{"formula": "Al2Ga3N3SbAs", "sg": "Cm, monoclinic", "xc": "PET-OMat-S (machine-learned potential)", "bulk modulus [GPa]": 98}